{"compound": "perovskite EuLiH3", "method": "DFT (r2SCAN)", "density [g cm⁻³]": 5.22, "decomposition energy ΔEd (compound minus competing phases) [meV per atom]": -8, "cohesive energy [eV/atom]": 2.76, "DOS at EF [per eV per atom]": 0.04}
{"compound": "KNa2Bi", "space_group": "Fm-3m", "method": "r2SCAN+rVV10", "density [g cm⁻³]": 4.10, "cohesive energy [eV/atom]": 1.96}
{"compound": "rocksalt EuO", "method": "DFT (r2SCAN)", "density [g cm⁻³]": 8.67, "decomposition energy ΔEd (compound minus competing phases) [meV per atom]": -105, "cohesive energy [eV/atom]": 5.54, "DOS at EF [per eV per atom]": 0.47, "experiment": "density = 8.25 g/cm³ (halite, calculated from molar volume)"}
{"compound": "POF3", "space_group": "P-3m1", "method": "r2SCAN+rVV10", "density [g cm⁻³]": 2.48, "decomposition energy ΔEd (compound minus competing phases) [meV per atom]": -19, "cohesive energy [eV/atom]": 4.48, "experiment": "POF3 (phase not stated): density = 1.7 g/cm³ (at the melting point)"}
{"compound": "perovskite NiKF3", "space_group": "Pm-3m", "method": "DFT (r2SCAN)", "density [g cm⁻³]": 3.99, "decomposition energy ΔEd (compound minus competing phases) [meV per atom]": -24, "cohesive energy [eV/atom]": 4.27, "experiment": "density = 3.986 g/cm³ (cubic perovskite, 298 K, X-ray density)"}
{"compound": "CaLaNiFeO6", "space_group": "Pc", "method": "DFT (r2SCAN)", "density [g cm⁻³]": 5.90, "cohesive energy [eV/atom]": 5.63}
{"compound": "MnLiSiO4", "space_group": "Imma", "method": "DFT (r2SCAN)", "density [g cm⁻³]": 4.03, "decomposition energy ΔEd (compound minus competing phases) [meV per atom]": 72, "cohesive energy [eV/atom]": 5.47}